Computed values

formula  space group  case  theory  remark  conduction band minimum below the vacuum level [eV]  observed
Ga3NO3(0001) surface  P63/m, #176  4.7 Å slab  DFT-PBEsol  -  4.68  -
indium scandium oxide InScO3  C2/m, #12  (1 0 0) facet, 11.5 Å slab  DFT (LDA)  -  4.57  -
monoclinic GaAlO3  C2/m  (110) surface, 5.8 Å film  DFT-PBEsol  -  4.07  -
chalcopyrite CuInS2(1 1 0) surface  -  5.9 Å slab  revPBE  -  4.13  CuInS2 (chalcopyrite, I-42d): electron affinity 4.04 eV
InAl2BP4(11-20) surface  P3m1, #156  7.5 Å slab  DFT (LDA)  -  4.13  -
copper indium aluminum oxide Cu3In2AlO6  C2/m, #12  (1 0 0) facet, 14.1 Å slab  revPBE+D3(BJ)  -  5.41  -
β-Sn3N4(0001) surface  P63/m, #176  5.2 Å slab  LAK  -  5.70  -
low cristobalite (SiO2)  -  (1 0 0) facet, 10.0 Å slab  DFT-PBEsol  -  5.22  SiO2 (phase not stated): electron affinity 0.9 eV
gallium aluminum antimonide Ga2AlSb3  C2221, #20  (1 1 0) facet, 17.4 Å slab  r2SCAN+D3(BJ)-ATM  -  4.07  -
KF  -  (110) film, about 11 Å thick, with Na for the outermost K  DFT-PBEsol  -  1.54  -
Sn2GeSb6Se6Te6  -  2D form  DFT-PBE  doubtful  4.71  -
ordered InP0.6Sb0.4(1 0 0) surface  I-4m2, #119  8.7 Å slab  DFT-PBEsol  -  4.07  -
ordered Sn0.5Ge0.5Se  Pmc21, #26  2D form, 3 monolayers  DFT-r2SCAN  doubtful  4.37  -
corundum-type In2O3  R-3c  (0001) surface, 12.1 Å film  DFT-PBE  -  5.28  In2O3 (Ia-3): electron affinity 4.5 eV
ordered SrZr0.5Ti0.5O3(1 0 0) surface  I4/m, #87  11.4 Å slab  DFT-PBE  -  3.06  -
Bi2O2Se(1 0 0) surface  I4/mmm, #139  7.7 Å slab  DFT-PBEsol  -  3.50  -
MoO3-II  P21/m, #11  2D form, 2 monolayers  vdW-DF-cx  -  6.86  MoO3 (Pnma): electron affinity 6.4 eV
ordered In0.25Al0.25Ga0.5P(0 1 0) surface  Cm, #8  9.9 Å slab  DFT-PBE  -  3.92  -
GaS  P-6m2  sheet, 4 layers  PBE+D3(BJ)  -  3.91  -
gallium arsenide GaAs  -  (1 1 0) facet, 16.3 Å slab  PBE+D4  -  4.21  electron affinity 4.07 eV (single crystal, (110) face, photoelectric threshold minus gap)
rhombohedral LiNbO3(11-20) surface  R3c, #161  7.8 Å slab  DFT-PBE  -  4.13  LiNbO3 (R3c): electron affinity 1.5 eV
GeSi2(11-20) surface  P3m1, #156  5.8-Å-thick slab passivated with hydrogen  DFT-PBE  -  3.26  -
pseudobrookite-type MgTi2O5(0 0 1) surface  -  15.2 Å slab  DFT-PBE  -  3.94  -
indium antimonide InSb  -  slab cut parallel to the (110) plane, thickness ≈ 9 Å, As substituted for the outermost Sb  DFT-PBEsol  -  4.22  -